Computed values

Compound	Space group	Case	Theory	Remark	Surface energy [J/m²]
ordered Na₀.₅Li₀.₅BeP	P3̄m1	(112̄0) surface, 7.3 Å slab	HSEsol	doubtful: it includes the strain energy of another functional's geometry	0.8
Ge1 Mo1 O4	I4₁md	(110) surface, 4.5 Å slab	LDA	doubtful: it includes the strain energy of another functional's geometry	1.0
Mn₆Rh₅Pd intermetallic	Cmmm	(010) surface, 6.4 Å slab	PBEsol	-	2.2
copper antimonide (Cu₂Sb₃)	R3̄c	(112̄0) surface, 14.0 Å slab	MACE-MPA-0 (machine-learned potential)	-	0.3
ordered In₀.₂₅Al₀.₇₅P₀.₇₅Sb₀.₂₅	R3m	(112̄0) surface, 10.1 Å slab	PBEsol	-	0.7
ordered Cs₀.₅K₀.₅CdSb	P3̄m1	(112̄0) surface, 9.6 Å slab	PBEsol	-	0.4
NiCu₃Al intermetallic	R3m	(112̄0) surface, 9.1 Å slab	PBEsol	-	1.7
AgAl intermetallic	P4/mmm	(100) surface, 12.8 Å slab	vdW-DF	doubtful: it includes the strain energy of another functional's geometry	0.8
CmAs	Fm-3m	(001) surface, 5.8 Å film	LDA	doubtful: it includes the strain energy of another functional's geometry	0.9
tantalum ruthenium silicide (TaRuSi)	P2₁/m	(010) surface, 3.7 Å slab	r2SCAN+SOC	doubtful: it includes the strain energy of another functional's geometry	2.6
ordered Ga₀.₇₅Al₀.₂₅P₀.₅Sb₀.₅	P3m1	(112̄0) surface, 6.1 Å slab	PBEsol	-	0.5
Ge3 Ni2 O8	C2/m	(110) surface, 14.6 Å slab	HSE06	-	1.3
zirconium tantalum aluminum carbide (ZrTaAlC)	P6₃mc	(101̄0) surface, 13.7 Å slab	PBEsol	-	2.9
CrCu₈ intermetallic	I4/mmm	(001) surface, 7.3 Å slab	PBEsol	-	1.8
delafossite CuAlO2	R-3m	(11-20) surface, 8.5 Å film	PBEsol	-	1.5
Cd1 K2 Si1 Te4	I4̄2m	(100) surface, 8.5 Å slab	PET-OMAD-S (machine-learned potential)	-	0.2
MgRh4Zn3	R-3m	(11-20) surface, 6.4 Å film	N12	doubtful: it includes the strain energy of another functional's geometry	1.8
ScAl2	P6/mmm	(11-20) surface, 8.9 Å film	PET-OMat-S (machine-learned potential)	-	1.2
Ti₃MoIr₂ intermetallic	Cmmm	(100) surface, 10.9 Å slab	PBEsol	-	2.7
rhodium aluminum sulfide (RhAl₃S₆)	R3̄	(112̄0) surface, 6.0 Å slab	r2SCAN+D3(BJ)-ATM	-	0.8
L12 TaIr₃	-	(311) surface, 4.7 Å slab	HSE06	doubtful: it includes the strain energy of another functional's geometry	3.5
V5Au	Cmmm	(100) surface, 6.5 Å film	HSE06	doubtful: it includes the strain energy of another functional's geometry	2.7
indium aluminum arsenide (InAl₂As₃)	Pmn2₁	(100) surface, 4.1 Å slab	PBEsol	-	0.6
Sb1 Sc5 Se4	Immm	(100) surface, 11.0 Å slab	r2SCAN+SOC	doubtful: it includes the strain energy of another functional's geometry	0.4